Simulation summary

compound; space group; case; functional; remark; result
Ga₃InP₂Sb₂; C2; -; DFT-LDA; -; hole mass (harmonic mean over directions) 0.087 m_e
Ru₂CaGeP; I4mm; -; HISS+SOC; -; computed band gap 0.00 eV
KBe4Sb3; P4/mmm; -; MACE-MPA-0 (machine-learned potential); -; formation energy 0.07 eV per atom
Zr₃Ir₆FeCo₂ intermetallic; C2/m; -; LDA (VWN); not the ground state; "density of states within about 0.4 eV of the Fermi level 1.006 states/eV per atom; spin polarisation near the Fermi level -14.33 %; largest spin moment on one atom 1.826 μB"
magnesium gold arsenide (MgAu₅As); P4/mmm; -; HSE; without LO-TO splitting; highest zone-center phonon frequency 223 cm⁻¹
copper indium gallium telluride (Cu₂InGaTe₄); I4̄; -; TPSS; doubtful: it includes the strain energy of another functional's geometry; formation energy -0.20 eV per atom
gallium monoxide; Immm; (001) in-plane biaxial strain of +4.5%; GGA-PBEsol; -; "lattice constant a 3.425 Å; lattice constant b 4.153 Å; lattice constant c 8.030 Å; density 4.984 g/cm³; mean distance to the nearest neighbour 1.966 Å; shortest distance from O to its first shell of neighbours 1.966 Å"
Cs2KNaOAt2; Immm; -; SG4; doubtful; "mean electronic relative permittivity 3.537; long-wavelength refractive index (mean over directions) 1.881"
magnesium cadmium zinc telluride (MgCdZn₄Te₆); P3m1; -; r²SCAN; -; "density 5.277 g/cm³; mean distance to the nearest neighbour 2.676 Å; lattice constant a 4.398 Å; lattice constant c 21.86 Å; mean distance from the Te site to its 4 nearest neighbours 2.708 Å"
Nb₂TaMo₄ intermetallic; R3m; -; r²SCAN; -; volume 16.5 Å³ per atom
Ni₈AgAu intermetallic; P2/m; -; LDA (VWN); -; computed band gap 0.00 eV
scandium gallium nitride (ScGaN₂); P3̄m1; constrained to the ScAlN₂ lattice; evGW@r²SCAN; -; computed smallest direct gap 2.208 eV